Formula & Symmetry & Theory & Effective mass of electrons [m0] \\
\hline
Sr2WO5 & C2/c & r2SCAN & 0.92 \\